## Mg4Zn3In (P4/mmm, tetragonal)
r²SCAN+D3(BJ) results
E_f: -0.1 eV atom⁻¹

## Y2MoO2 (I4/mmm)
SCAN+rVV10 results
remark: not the ground state
E_f: -2.0 eV atom⁻¹

## thortveitite-type Sc2Ge2O7, under biaxial strain of +1.5% in the (100) plane
hybrid DFT (HSE06) results
average volume per atom: 13 Å³/atom

## Lu3BiSb2O6 (C2/m)
DFT (r2SCAN) results
highest Gamma-point phonon wavenumber of the calculated cell: 572.2 cm^-1

## CaTiPd2 (P4/mmm)
MS2 results
remark: doubtful: it includes the strain energy of another functional's geometry
E_f: -0.5 eV atom⁻¹

## NbRhSb (F-43m, cubic)
PET-OMAD-S (machine-learned potential) results
remark: without LO-TO splitting
ω_max(Γ): 207 cm^-1

## V3Mo2 (Fmmm)
HSEsol results
average volume per atom: 14 Å³/atom

## Pd9Cd2In (P-3m1, trigonal)
DFT (LDA) results
remark: doubtful: it includes the strain energy of another functional's geometry
mixing energy relative to Pd3In and Pd3Cd in the Pm-3m structure: 1.521 meV/atom